Computed values

With r2SCAN meta-GGA, we obtain for an O atom (bonded to 1 In and 3 Zn; 3.79 Å from the defect) at interstitial H (charge -1; as a hydroxyl; nearest metals Zn at 2.4 Å, In at 2.5 Å, Zn at 2.7 Å, In at 2.8 Å and In at 3.0 Å) in amorphous indium gallium zinc oxide with an atomic ratio of In:Ga:Zn = 4:1:1 (remark: such values missed their lab check; a learned potential made the glass; it may ionize in a larger cell; metals trap two of the electrons, and in HSE06 such forms are almost never as stable as charge +1) a C_Q (e²qQ/h) of ¹⁷O of 3.17 MHz and a quadrupolar asymmetry parameter ηQ of 0.59.

With HSE06 hybrid DFT, we obtain for C on O's site next to F on O's site in monoclinic ZrO2 (P21/c) (charge 0, spin 1/2, on the O site with 4 Zr at a mean 2.21 Å and the O site with 3 Zr at a mean 2.09 Å, about C1 symmetry, nucleus: Zr with 6 O at 2.07 to 2.33 Å and 1 C at 2.20 Å, 2.2 Å from the atom with the most spin) (remark: this charge is never the stable one) a net unpaired spin inside the atomic Voronoi polyhedron of 0.003 electrons, a l = 1 component of the spin population in the atom's PAW sphere of 0.001 electrons, a d contribution to the site's PAW-sphere spin magnetisation of -0.002 electrons and a f-orbital spin population in the atom's PAW sphere of 0.001 electrons.

With HSE06 hybrid DFT, we obtain for extra H atom at an interstitial site near the amorphous ZrO2/amorphous Al2O3 interface (within amorphous Al2O3, 1.4 Å off interface 2, attached to 1 O in charge state q = +1, to 1 Zr in charge state q = -1) (remark: one site in one model; a metastable level; includes a wider rearrangement of the stack; the H stays a proton, with its electrons on the stack's own atoms; its depth differs with its charge; this method missed its lab check; includes rebonding) a vertical transition level relative to the a-ZrO2 valence band maximum, q = 0 → +1 of 3.38 eV, a lattice relaxation energy following the vertical 0 → +1 transition of 1.46 eV and a configuration coordinate displacement ΔQ for the +1/0 transition of 13.7 amu^½ Å.

Calculations on solid Zn(C8H14NO)2 (C8H14NO has SMILES CC([O-])=CC(C)=NC(C)C) (molecular crystal, space group Iba2, 4 formula units per primitive cell) with r²SCAN-D4//rev-vdW-DF2 (remark: the same calculation in rev-vdW-DF2 missed its lab check on differences between like compounds; melting and decomposition are ignored; this method overstates metal-organics' vapor pressures, on average over tenfold) yield a base-10 logarithm of the vapor pressure in Pa at 25 °C of -3.6, a base-10 logarithm of the vapor pressure in Pa at 125 °C of 1.8, a base-10 logarithm of the vapor pressure in Pa at 175 °C of 3.6, a base-10 logarithm of the vapor pressure in Pa at 225 °C of 5.0 and a sublimation temperature T_sub at a vapour pressure of 1 mmHg of 405 K.

Calculations on an In atom (bonded to 5 O at 2.08 to 2.20 Å; 3.4 Å from the defect's centre; 6.4 Å into the amorphous InGaZnO4 from the other interface) at an O vacancy with added 2 H (charge +4; 6.0 Å into the amorphous InGaZnO4 from the interface) in a stack of non-crystalline SiO2 layer over a non-crystalline InGaZnO4 underlayer with HSE06 ΔSCF (remark: atoms' shifts narrowly missed their lab check; one small model of the interface; includes a wider rearrangement of the stack; an unsure alignment; the passivant doesn't stay bonded at the defect) yield a core-level shift (CLS) of In 3d from its mean binding energy inside the pristine (defect-free) amorphous InGaZnO4 of 1.00 eV.

Calculations on one impact of a neutral 25 eV Ar atom on (0001) face of α-quartz SiO2 bearing 9.7 geminal Si–OH per nm², after 2.8 HF per nm² were added (incident along the normal, on a line that passes 1.49 Å from H 2.4 Å above the top and 1.65 Å from O 1.6 Å above the top, slab at 0 K, depths below the host's highest atom, negative above it) with r²SCAN molecular dynamics (remark: the total energy wasn't well conserved; one trajectory, not a mean) yield an increase in potential energy at t = 1.2 fs of -0.03 eV, an increase in potential energy at t = 7.1 fs of -0.01 eV, an increase in potential energy at t = 13 fs of 0.31 eV, an increase in potential energy at t = 18.9 fs of 1.53 eV, an increase in potential energy at t = 25 fs of 2.92 eV and an increase in potential energy at t = 31.5 fs of 4.20 eV.

Calculations on molecular N2 at an interstitial site in a-In-Ga-O (In:Ga atomic ratio 1:1) (void-adjacent site where it sits as molecular N2 in charge state 0, neither N bonded to a metal, EF at the CBM, relative to N2 gas) with HSE06 hybrid DFT (remark: a learned potential made the glass; not checked against measurements; without dispersion; one site in one model; includes a lasting rearrangement of the glass) yield a ΔEf (charge 0) of 1.32 eV.

With ωB97X-D3(BJ), we obtain for the transition state of the gas-phase silylation Ru(CH2CHCH2)2(cod) + Si2H6 → Ru(CH2CHCH2)(SiH3)(cod) + SiH3CH2CHCH2 (singlet path; cod: 1,5-cyclooctadiene) a d(Si–C) of the forming bond of 1.92 Å and a Si–C Mayer bond order (forming bond) of 0.99.

With r²SCAN ΔSCF on r²SCAN+rVV10 geometries, we obtain for an Al atom (in C2H6Al; bonded to 2 C, and to 2 O of the surface) of the adsorbed product of the step O-H* + AlMe3 → O-AlMe2* + CH4 on hydroxyl-covered (0001) face of alpha-Al2O3 bearing 15.3 bridged OH groups per square nanometre (coverage 0.73 × 10¹⁴ cm⁻²) (remark: its lab check passed, but had no case like this; the product may have lower forms) an Al 2p3/2 binding energy shift relative to the substrate peak of -0.25 eV and an initial-state contribution to the Al 2p3/2 core-level shift relative to the substrate peak of -0.47 eV.

Calculations on the Al-B pair (Al_{Si}–B_{Si}) in beta-N4Si3 (global-minimum configuration found for each charge state) with DD-r²SCAN (remark: not checked against measurements) yield a relaxation volume ΔV_rel of the 0 charge state of -0.3 Å3, a slope of the defect formation energy versus biaxial strain in the (001) plane (tensile positive) for charge state 0 of -215 meV/%, a strain derivative of the defect formation energy for uniaxial stress along [100] (tensile strain positive), charge state 0, minimum over defect orientations of -141 meV/% and a strain derivative of the defect formation energy for uniaxial stress along [100] (tensile strain positive), charge state 0, maximum over defect orientations of 20 meV/%.

With ωB97X-D3(BJ), we obtain for the gas-phase protonolysis TS for SiH(CH3)3 + H2 → SiH2(CH3)2 + CH4 (singlet reaction channel) a d(H–C) of the forming bond of 1.35 Å and a H–C Mayer bond order (forming bond) of 0.38.

Calculations on an O atom (bonded to 1 Ga and 3 Zn; 3.60 Å from the defect) at an O vacancy holding one H (charge -1; as H on metal; the missing O was bonded to 2 Ga and 1 Zn; nearest metals Ga at 1.8 Å, Ga at 1.8 Å, Zn at 2.4 Å, Zn at 3.0 Å and Zn at 3.3 Å) in Ga-Zn-O in the amorphous phase (Ga:Zn at. ratio 1:1) with r2SCAN meta-GGA (remark: such values missed their lab check; a learned potential made the glass; metals trap two of the electrons) yield a C_Q (e²qQ/h) of ¹⁷O of -3.04 MHz and a quadrupolar asymmetry parameter ηQ of 0.38.